DFT results

| formula | symmetry | system | theory | remark | surface energy relative to the bulk and H2 molecules [J/m²] |
|---|---|---|---|---|---|
| zinc blende silicon carbide (110) | - | H-capped slab of thickness 9.3 Å | PBE+D3 | doubtful: it includes the strain energy of another functional's geometry | 0.074 |
| diamond-cubic Ge | Fd-3m | (110) surface, 10.1 Å film, hydrogen-capped | DFT-PBE | - | 0.252 |
| SiGe (11-20) | R-3m, no. 166 | H-capped slab of thickness 3.9 Å | PET-OMAD-S (machine-learned potential) | - | 0.211 |